DFT results

## Al2Y [Fd-3m], vacancy-mediated Al self-diffusion jump, hop length 2.78 Å, hop vector (0, -0.25, 0.25) in units of the lattice vectors a, b, c
PBEsol + a wind-force scattering model results
remark: the same calculation in r2SCAN missed its lab check; its sign is often wrong in transition metals
K (= Z*w·ρ, j ∥ jump direction, negative along the electron flow): -207 micro-ohm cm

## Mo(110) (clean surface), reaction MoO2(acac)2 → C10H13MoO6* + H* (by C-H scission; MoO2(acac)2 = bis(acetylacetonato)dioxomolybdenum), 1.54 nm² supercell
r2SCAN+rVV10 results
remark: other bonds change too
q_Bader of the reacting C atom at the transition state: -0.13 e
q_Bader of the reacting H atom at the transition state: -0.17 e

## AlF-covered Ru(0001), surface cell area 1.02 nm²
rev-vdW-DF2 results
remark: not checked against measurements
average adsorption energy per adsorbate at a coverage of 1.0 nm⁻² (negative if bound): -2.90 eV
average adsorption energy per adsorbate at a coverage of 7.9 nm⁻² (negative if bound): -3.30 eV
average adsorption energy per adsorbate at a coverage of 11.8 nm⁻² (negative if bound): -3.23 eV
average adsorption energy per adsorbate at a coverage of 13.8 nm⁻² (negative if bound): -3.03 eV
average adsorption energy per adsorbate at a coverage of 14.7 nm⁻² (negative if bound): -2.94 eV
average adsorption energy per adsorbate at a coverage of 15.7 nm⁻² (negative if bound): -2.86 eV

## 4H-SiC [P63mc], F on C's site next to a vacancy of C, 4H polytype, charge -1, on the C site with 4 Si at 1.89 Å
r2SCAN meta-GGA results
Q_Si (Bader, single atom at r = 3.7 Å from the defect centre): 2.73 e
average Bader charge of 2 C atoms 3.9 Å from the defect center: -2.75 e
Q_C (Bader, single atom at r = 4.3 Å from the defect centre): -2.69 e
Q_C (Bader, single atom at r = 4.5 Å from the defect centre): -2.76 e

## TiN [Fm-3m], Ti migration by the vacancy mechanism, self-diffusion
RPBE on r2SCAN geometries results
remark: not checked against measurements; activation energies built on it missed their lab check
migration barrier in all three dimensions: 3.53 eV

## an O vacancy near the interface of SiO2 on Si0.5Ge0.5(001) strained to Si, 2.7 Å into the amorphous SiO2 from interface 1, at a site bonded to 2 Si, Fermi level at the VBM of Si0.5Ge0.5, against O2 molecules
HISS results
remark: one site in one model; not checked against measurements
ΔHf (q = +1): 9.09 eV
ΔHf (q = 0): 5.90 eV

## α-cristobalite SiO2(101) surface with 4.9 single silanol groups per nm², band of the bend of CH bonded to two C and Hf (mixed with the rock of CH3 bonded to N; the 3rd highest in wavenumber of 6 such; 2 modes per cell) at the reacting site after the step O-H* + HfCp(NMe2)3 → O-Hf(C5H5)(NMe2)2* + HNMe2, cell area 1.6 nm²
rev-vdW-DF2 results
remark: such values missed their lab check in r2SCAN+rVV10; the product may have lower forms
harmonic vibrational frequency (intensity-weighted average): 1055 cm-1

## the reaction COOH* → CO2* + H* on Si-terminated NbSi2(10-12)
harmonic transition-state theory on r2SCAN+rVV10//rev-vdW-DF2 results
remark: the same calculation in rev-vdW-DF2 missed its lab check on barriers; the surface itself rearranges
log10(k_rev/s⁻¹) at 300 °C, per site at unit coverages: 3.3

## tetragonal (P42/nmc) Hf0.5Zr0.5O2 with Al on 6.25% of the cation sites, Y on 6.25% of the cation sites and compensating vacancies on 3.12% of the O sites, stress-free, one quasi-random Hf14Zr14Al2Y2O62 cell
DFT (PBEsol) results
remark: the same calculation in r2SCAN+rVV10 missed its lab check; the tetragonal cell is distorted, and is tetragonal only on average
εr^S (static, mean): 28.4
minimum principal value of the static relative permittivity tensor at fixed strain: 25.2
intermediate principal value of the clamped static dielectric tensor: 28.0
largest principal static εr at constant strain: 32.0

## a-InGaZnO4 surface, OH coverage 6.9 nm⁻², reaction O-H* + Ta(NtBu)(NEt2)3 → O-Ta(NtBu)(NEt2)2* + HNEt2 (first ligand exchange), 1.16 nm² surface cell
r2SCAN+rVV10 results
remark: crowded by its periodic images; one patch of a glass that a learned potential made
ΔE_ZPE of the intrinsic activation barrier (adsorbed state → TS): -0.05 eV
difference in zero-point energy between the transition state and the separated reactants: -0.04 eV

## anation of [Al(H2O)6]³⁺ by H2NSO3⁻ in aqueous medium to yield [Al(H2NSO3)(H2O)5]²⁺ and H2O, ligand, in any protonation state: sulfamate
PBE0-D3(BJ)/SMD//B3LYP-D4 with 12 explicit outer waters results
remark: the same calculation in ωB97M-V/SMD missed its lab check; the method's mean absolute error on like measurements is 2.2 log units
log K for binding at 25 °C: -0.4

## bare Ir(111) slab, N atom (in H3N2; bonded to 2 H and N, and to Ir of the surface) of the adsorbed product of the step N2H4 → NHNH2* + H* (N2H4 dissociates at a bond to H), coverage = 0.98/nm2
r2SCAN ΔSCF on r2SCAN+rVV10 geometries results
remark: not checked against measurements; the product may have lower forms
N 1s binding energy shift with respect to N bound to 2 H and another N in gaseous N2H4 (adsorbate-free surface's work function added): 0.36 eV
initial-state component of the N 1s binding-energy shift with respect to N bonded to 2 H and another N in the free N2H4 molecule (vacuum-referenced by adding the adsorbate-free surface's work function): 4.10 eV
final-state contribution ΔE_final to the N 1s BE shift from N bonded to 2 H and N in gaseous N2H4 (vacuum-referenced by adding the adsorbate-free surface's work function): -3.74 eV

## gaseous Si(CH2Ph)(OMe)3, name: (benzyl)trimethoxysilane
ωB97X-D3(BJ) results
zero-point vibrational energy: 6.805 eV

## amorphous Al2O3 bearing 7.2 fluorine atoms per square nanometer, surface F atom (bonded to Al; 0.3 Å above the adsorbate-free surface's top heavy atom) beside intact adsorbed aniline, coverage = 0.90/nm2
HSE06 ΔSCF on r2SCAN+rVV10 geometries results
remark: its lab check passed, but had no case like this; one small patch, and a learned potential made the glass; the surface is metastable, as it has a lower form; a bond of the surface opens
fluorine 1s ionisation energy referred to the adsorbate-free surface's vacuum level after calibration against a single measured line: 691.33 eV

## an extra Tl atom in amorphous InGaZnO4, Fermi level at mid-gap
DD-PBE0 on r2SCAN geometries results
remark: not checked against measurements; a learned potential made the glass; the cell was lower at charge +2, which isn't counted
energetically favored charge state: 3 e

## formation of neutral [Au(NH3)(OH)] and H⁺ from the [Au(NH3)(H2O)]⁺ cation in water
ωB97M-V/SMD//B3LYP-D4 with 12 explicit outer waters results
remark: this method missed its lab check; the method's mean absolute error on like measurements is 1.6 log units; a structure keeps a stray imaginary mode
pKa value at 25 °C: 2.5
ΔrG° at 25 °C: 14.2 kJ/mol

## gaseous TaHF, name: fluorohydridotantalum
binary-encounter-Bethe (BEB) theory on Hartree-Fock orbitals with an ωB97M-V threshold results
remark: not checked against measurements; Hartree-Fock's electronic state may differ from DFT's; a ground state's spin is unsure
electron-impact TICS at 8 eV: 0.0199 Å²
electron-impact TICS at 10 eV: 0.416 Å²
electron-impact TICS at 12 eV: 0.993 Å²
electron-impact TICS at 15 eV: 2.03 Å²
electron-impact TICS at 20 eV: 3.44 Å²
electron-impact TICS at 30 eV: 5.24 Å²

## H-terminated Si0.5Ge0.5(100)-(2×1) surface with one H per dimer atom, etch step (*Ge)2(*SiH)GeF + HF(g) + H2O(g) → (*Ge)(*SiH)GeF2 + *GeH + H2O(g) (HF breaking the Ge-Ge back bond, with H2O as the proton's relay), 1.22 nm² surface cell
RPBE//r2SCAN+rVV10 results
remark: r2SCAN+rVV10 missed its lab check on barriers; one random arrangement of the alloy
energy barrier from the adsorbed state: 1.81 eV
ΔETS (relative to the separated reactants): 1.39 eV
reverse activation energy from the adsorbed products: 1.04 eV

## gas-phase ion-pair dissociation e⁻ + Al(GeH3)Cl2 → Al(GeH3)Cl⁺ + Cl⁻ + e⁻
PBE0-D3(BJ)//ωB97X-D3(BJ) results
remark: not checked against measurements
reaction threshold energy from thermochemistry at 0 K: 8.21 eV

## single Ru adatom at an A step (with a square microfacet) of Pt(111)
transition-state theory on PBEsol results
remark: the same calculation in r2SCAN+rVV10 missed its lab check on barriers; the adatom is metastable, as it's lower once it enters or rearranges the surface
k_terrace per path for hopping (T = 25 °C): 1.6e+09 s⁻¹
k_terrace per path for hopping (T = 100 °C): 7.2e+09 s⁻¹
k_terrace per path for hopping (T = 250 °C): 4e+10 s⁻¹
k_terrace per path for hopping (T = 400 °C): 1e+11 s⁻¹

## bcc Mo(110)/2-atomic-layer hcp Ru(0001)/bcc Mo(110) sandwich, stack listed bottom to top, 14:15:14 surface unit cells, maximum strain 1.8%, twist between close-packed rows of successive crystals 11° then 11°
r2SCAN meta-GGA results
remark: this method missed its lab check; an idealized interface; a layer is distorted or partly rebuilt
work of adhesion between the Ru and the upper Mo: 5.41 J m⁻²

## single Re atom on freestanding pristine monolayer PtSe2 in the 1T phase
r2SCAN+rVV10 results
remark: this method missed its lab check; may not be converged; a second code binds it more weakly
ETS − E_free atom for penetration through the sheet: -3.31 eV

## wurtzite ZnO, Pb incorporated on the Zn sublattice
HSE06 hybrid DFT results
zero-phonon energy for electron capture at a centre of charge +2: 1.47 eV
structural relaxation energy after a defect of charge +2 captures an electron: 0.75 eV
average phonon energy ⟨ħω⟩ for electron trapping at a defect of charge +2: 61 meV
lower limit on the Huang–Rhys factor for electron capture by a center of charge +2: 12.4
classical nonradiative multiphonon (NMP) barrier for electron capture in charge state +2: 0.17 eV
PL peak position for radiative electron capture by the +2 charge state: 0.71 eV

## amorphous Ga-Zn oxide (Ga:Zn = 1:2), Ga atom (neighbours O at 1.80, 1.82 and 1.87 Å; H at 1.69 Å; nearest metal Zn at 3.08 Å; 1.69 Å from the defect) at an O vacancy holding two H (charge +2; as one H on metal and a hydroxyl; the missing O was bonded to 2 Ga and 1 Zn; nearest metals Ga at 1.8 Å, Ga at 1.9 Å, Zn at 2.3 Å, Zn at 2.7 Å and Zn at 3.6 Å)
LAK on r2SCAN geometries results
remark: such values missed their lab check; a learned potential made the glass
⁷¹Ga quadrupole coupling constant (C_Q): 19.5 MHz
η (EFG): 0.64

## monoclinic Hf0.5Zr0.5O2 of space group P21/c doped with La (6.25% of cation sites) and Ti (3.12% of cation sites), compensated by vacancies on 1.56% of O sites, fully relaxed Zr15Hf14La2TiO63 supercell, one special quasi-random structure
r2SCAN+rVV10 results
remark: not checked against measurements
average high-frequency dielectric constant ε∞: 4.75

## single Au atom on freestanding pristine monolayer 1H-MoSe2, transition-state structure for through-plane migration across the sheet
r2SCAN+rVV10 results
ΔE_def(sheet): 5.77 eV

## N/NiSi2(111) (fluorite, Si-terminated, 7.3 N atoms/nm², random deposition + anneal), ensemble average of 2 samples, bulk truncated with the top layer 0.78 Å above the next (Ni) layer, lateral cell area 151 Å²
r2SCAN meta-GGA results
mean interatomic distance of bonded Ni–N pairs linking added atoms and substrate: 2.07 angstrom
mean interatomic distance of bonded Si–N pairs linking added atoms and substrate: 1.71 angstrom

## antiparallel-stacked HfS2 bilayer in the AbC AcB configuration, stacking listed bottom to top, anions in uppercase
rev-vdW-DF2 results
remark: not checked against measurements; sensitive to the choice of valence shells
spacing of the atomic planes bounding the van der Waals gap: 3.020 angstrom

## In-Ga-O in the amorphous phase (In:Ga at. ratio 1:1), O atom (neighbours Ga at 1.93 Å (which has 4 O), Ga at 1.98 Å (5 O), In at 2.26 Å (5 O), In at 2.39 Å (4 O); 4.22 Å from the defect) at an O vacancy holding one H (charge 0; as H on metal; the missing O was bonded to 2 In and 1 Ga; nearest metals Ga at 1.8 Å, In at 2.3 Å, In at 2.6 Å, In at 3.7 Å and In at 3.7 Å)
LAK on r2SCAN geometries results
remark: not checked against measurements; a learned potential made the glass; it may ionize in a larger cell; this form is never the stable one in HSE06
isotropic ¹⁷O hyperfine constant a_iso: -101 MHz
principal value of A(¹⁷O) with the smallest magnitude: -92.0 MHz
principal value of A(¹⁷O) with the second-largest magnitude: -92.0 MHz
largest-magnitude ¹⁷O A-tensor principal component: -120 MHz

## In-Ga-O in the amorphous phase (In:Ga at. ratio 3:1), O atom (bonded to 1 In and 2 Ga at 1.86 to 2.25 Å), undefected host, quenched structure no. 2
r2SCAN meta-GGA results
remark: such values missed their lab check; a learned potential made the glass
NQCC C_Q for ¹⁷O: 4.19 MHz
η (EFG): 0.49

## V_Ga–O_N defect pair at the 180° domain wall on the (10-10) plane of wurtzite GaN, zigzag-type inversion domain wall (IDB*), charge -2, defect occupying (0.333, 0.667, 0) and (-0.333, 0.333, 0) of the non-polar reference cell, one per 99 Å² of wall
r2SCAN+rVV10 results
min. O bond length (most stable DW site): 1.87 angstrom
Bader atomic charge of O in the minimum-energy configuration at the domain wall: -1.34 e
d_min(O) in the preferred domain: 1.88 angstrom
AIM charge of O (Bader partitioning) in the domain of lowest energy: -1.33 e

## the gas-phase dissociative ionization e⁻ + Pd(allyl)F → PdF + allyl⁺ + 2 e⁻
ωB97M-V//ωB97X-D3(BJ) results
remark: not checked against measurements; unsure, as CCSD(T) disagrees
reaction threshold energy from thermochemistry at 0 K: 10.54 eV